Calculated properties

According to full matrix elements in PBEsol, on HSE06's bands, ZnSnAsP (space group I212121, orthorhombic) has an electron mobility μe (full matrix elements) of 10000 cm²/Vs. At the phonons alone in r2SCAN, at 300 K level, CaZn10Al2 (space group Fmmm, orthorhombic) shows an electronic mean free path ℓ at T = 300 K from r²SCAN, with any spin–orbit coupling correction included of 10.5 nm and a phonon contribution to the electrical resistivity at 300 K of 16.84 μΩ-cm. At the r²SCAN level, the (10-10) surface of hexagonal BaAl2O4 (space group P63) shows a surface formation energy of 1.61 J/m^2. At the r2SCAN+rVV10 level, Cu2CdSiTe2Se2 (space group C2, monoclinic) shows a cell volume per atom of 24.7 Å3/atom. According to r²SCAN, Ru2Ge3 (space group P-4c2, tetragonal) has a high-frequency relative permittivity of 23.10, a lowest zone-center optical phonon frequency of -17 cm⁻¹ and a top of the phonon spectrum at Γ with the LO–TO correction applied of 351 cm⁻¹. According to r2SCAN+rVV10, ordered Hg0.25Zn0.75Te (space group P-43m, cubic) has a cell volume per atom of 29.7 Å3/atom. According to Boltzmann equation in the hybrid HSE06, FeB2 (space group Pnma) has a coherence fraction κC/κL at 300 K (HSE06, BTE) of 0.42 %, a max-to-min anisotropy ratio of the phonon thermal conductivity at 300 K from HSE06 BTE calculations of 1.09, a lattice contribution to the thermal conductivity at 300 K, minimized over direction (Boltzmann equation, HSE06 hybrid functional) of 52.63 W m-1 K-1, an average phonon linewidth-to-frequency ratio at 300 K from the Boltzmann transport equation with HSE06 of 0.41 % and a HSE06 lattice thermal conductivity κ_lat at 300 K, averaged over x, y and z of 54.99 W m-1 K-1. According to r²SCAN, Sr3RuO6 (space group P21/c, monoclinic) (remark: the magnetic order is undecided) has a maximum on-site magnetic moment of 1.09 μB, a magnetic polarization J of 0.16 T, an absolute DOS spin polarization at EF of 100 % and an energy of the lowest non-ferromagnetic order relative to the ferromagnetic state of 0.0 meV per magnetic atom. According to rev-vdW-DF2, Ga3AsTe2Se (space group Cm, monoclinic) has a ΔHf of -0.35 eV per atom. According to r²SCAN, Sc2InN (space group P63/mmc, hexagonal) has a G-modulus of 75 GPa and a Young's modulus of 184 GPa. At the Boltzmann equation in r2SCAN+U, with Gd's mass set to 61.5 level, orthorhombic Gd2TiO5 (temperature: 300, mass of: Gd, mass: 61.5) (remark: without scattering by spins) shows a b-axis κL at 300 K (r2SCAN+U, phonon BTE, one element's mass altered) of 11.27 W m-1 K-1 and a κL along c at 300 K (r2SCAN+U BTE, modified mass for one element) of 6.20 W m-1 K-1. According to phonons alone in r2SCAN, at 300 K, Sr3In4Pb (space group Cmcm, orthorhombic) has a r2SCAN electron mean free path at 300 K of 12.3 nm. At the r²SCAN level, sillenite Bi12TiO20 shows an energy separation to the next conduction band at the CBM of 0.00 eV, a smallest energy separation to the next band among states near the valence band maximum of 0.00 eV, a hole effective mass in the lightest direction of 1.37 m_0, a highest hole effective mass in any crystal direction of 1.37 m_0, a splitting between the spin-up and spin-down valence band maxima of 0.00 eV and an energy separation to the next band at the valence band maximum of 0.00 eV. According to r2SCAN+U, Fe2O2(TeO3) (space group P21/c) has a maximum on-site magnetic moment of 3.95 μB, a magnetic polarization J of 0.00 T and an energy of the lowest non-ferromagnetic order relative to the ferromagnetic state of -128 meV per magnetic atom. At the r²SCAN level, Na2CaBi2Nb4O15 (space group Cmc21, orthorhombic) shows a ΔHf of -2.60 eV per atom. At the r2SCAN+rVV10 level, MnHfI6 (space group P-31c, trigonal) (temperature: 300) (remark: without scattering by spins) shows a maximum directional lattice thermal conductivity at 300 K from the Boltzmann transport equation with r2SCAN of 0.93 W m-1 K-1, an average lattice thermal conductivity κL at 300 K without isotope scattering (Boltzmann transport equation, r2SCAN) of 0.75 W m-1 K-1, a r2SCAN phonon thermal conductivity in the a direction at 300 K from Boltzmann transport theory of 0.93 W m-1 K-1, a b-axis lattice thermal conductivity at 300 K from the Boltzmann transport equation with r2SCAN of 0.93 W m-1 K-1 and a lattice thermal conductivity along the c axis at 300 K (BTE, r2SCAN) of 0.41 W m-1 K-1. According to Boltzmann transport with scattering in proportion to the density of states (r2SCAN's bands fitted to HSE06's, with spin-orbit coupling), ordered CuGaTe0.5S1.5 (space group C2, monoclinic) (temperature: 900, bands: hse06, doping: 19) has a S (ne = 10¹⁹ cm⁻³, T = 900 K, τ⁻¹ ∝ DOS) of -172 μV/K and a Seebeck coefficient at 900 K and a hole concentration of 10¹⁹ cm⁻³ (scattering rate proportional to the DOS) of 403 μV/K. According to Meep, on r2SCAN+rVV10, In4Se (space group I4/m, tetragonal) has a dense-line contrast of the mask of 94.1 % and a mask-induced best-focus difference between two pitches of 18.8 nm. According to a fit to the RPA's screening (on r2SCAN's bands), stannite-type Cu2ZnSiTe4 has a screening parameter μ of 1.19 Å⁻¹. According to r2SCAN+U, with HSE06's ε∞, FeV2O6 (space group C2/c) has a top of the phonon spectrum at Γ with the LO–TO correction applied of 1011 cm⁻¹ and a birefringence in the static limit of 0.589. According to r2SCAN+rVV10, the (111) surface plane of ordered CdSnSb0.5As1.5 (space group C2, monoclinic) has a surface formation energy of 0.61 J/m^2. According to r²SCAN, Ca6Sn2NF (space group Fm-3m) has a G-modulus of 43 GPa and a Young's modulus of 100 GPa. According to r2SCAN+rVV10, SrRhBi2 (space group Immm, orthorhombic) has a ΔHf of -0.58 eV per atom. At the AMSET without the carriers' screening of phonons (r2SCAN's bands fitted to HSE06's, with spin-orbit coupling) level, Ga4Sb3As (space group P-43m) shows a polar optical phonon scattering rate of electrons in the pure crystal at 900 K of 15.0 per ps, a relative contribution of polar optical phonons to electron scattering in the pure crystal at 900 K of 68 % and an AMSET n-type conductivity at 900 K for n = 10¹⁹ cm⁻³ of 558 S/cm. At the r²SCAN level, MgZn7O8 (space group P3m1) (temperature: 300) shows a maximum directional lattice thermal conductivity at 300 K from the Boltzmann transport equation with r2SCAN of 32.14 W m-1 K-1, an average lattice thermal conductivity κL at 300 K without isotope scattering (Boltzmann transport equation, r2SCAN) of 31.13 W m-1 K-1, a four-phonon scattering rate of heat-carrying phonons normalized to their total rate at 300 K (Boltzmann equation, r2SCAN functional) of 10.1 %, a cutoff MFP giving half of the total lattice thermal conductivity at 300 K by the BTE with the r2SCAN meta-GGA of 151.8 nm, a r2SCAN phonon thermal conductivity in the a direction at 300 K from Boltzmann transport theory of 27.14 W m-1 K-1 and a b-axis lattice thermal conductivity at 300 K from the Boltzmann transport equation with r2SCAN of 27.14 W m-1 K-1. According to AMSET (on r2SCAN's bands), orthorhombic CaSnO3 has an electron mobility in the photodiode of 70.0 cm²/Vs and a hole drift mobility in the photodiode of 3.3 cm²/Vs. At the r²SCAN level, CeHf3O8 (space group P1) shows a ΔHf of -3.72 eV per atom. At the r²SCAN level, Nb2Mo2C3 (space group C2/m, monoclinic) shows a theoretical density of 8.09 g/cm^3, an energy above the convex hull of competing phases of 40 meV atom⁻¹, an E_coh per atom of 7.09 eV per atom and a D(EF) of 0.47 per eV per atom. At the Boltzmann equation in r2SCAN+U level, CaCuO2 (space group P4/mmm) shows an off-diagonal share of the phonon thermal conductivity at 300 K in an r2SCAN+U BTE calculation of 4.09 % and a r2SCAN+U BTE mode-averaged phonon linewidth normalized by frequency at 300 K of 3.11 %. At the AMSET (on HSE06's bands) level, CaB2C2 (space group I4/mcm, tetragonal) shows an electron mobility in the photodiode of 251.3 cm²/Vs and a hole drift mobility in the photodiode of 258.9 cm²/Vs. At the r²SCAN level, the (110) surface of ScAlN2 (space group Pmc21) shows a surface formation energy of 1.72 J/m^2. According to r²SCAN, the (110) surface of Mg2Pd3Au (space group P4/mmm) has a work function of 4.40 eV.